{"formula": "Rh2CuIn3", "sg": "Cmmm", "xc": "GGA-PBEsol", "formation energy [eV/atom]": -0.26}
{"formula": "TaNbMoNi", "sg": "F-43m", "case": "on the lattice of TaNbMoRh", "xc": "HSE06", "density of states within about 0.2 eV of the Fermi level [states/eV per atom]": 0.317, "spin polarisation near the Fermi level [%]": 0.93, "largest spin moment on one atom [μB]": 1.172}
{"formula": "Ge3Si", "sg": "R3m", "case": "+1% biaxial strain in the (0001) plane", "xc": "LDA", "energy relative to the unstrained cell [meV/atom]": 2.438, "mean in-plane stress, positive in tension [GPa]": 1.740}
{"formula": "AsBrSr2", "sg": "R-3m", "case": "+2.4% biaxial strain in the (0001) plane", "xc": "PET-OMAD-S (machine-learned potential)", "energy relative to the unstrained cell [meV/atom]": 6.814, "mean in-plane stress, positive in tension [GPa]": 1.412}
{"formula": "GeNi3Pd3Si2", "sg": "P-6", "xc": "BEEF-vdW", "density of states within about 0.2 eV of the Fermi level [states/eV per atom]": 0.279}
{"formula": "AsBe2PSr", "sg": "I4mm", "xc": "r²SCAN", "hole mass (harmonic mean over directions) [m_e]": 0.233}
{"formula": "AgCuHfSe3", "sg": "Cmcm", "xc": "r²SCAN-L", "remark": "doubtful", "electron effective mass [m_e]": 0.40}
{"formula": "HfPdTe4", "sg": "P-3m1", "xc": "WC", "remark": "doubtful: it includes the strain energy of another functional's geometry", "formation energy [eV/atom]": -0.53}